* ZrRu2Si2, (100) film, about 8 Å thick (on the ordered crystal's own axes), with Pd for the outermost Ru: DFT (PBEsol) theoretical band gap E$_g$ 0.0 eV